Simulation summary

1. RbCsO [R-3m, No. 166]: rev-vdW-DF2 heat of formation -1.10 eV atom⁻¹
2. CoCsF4 [Pmma, No. 51]: r2SCAN+U magnetization M 0.00 μB/atom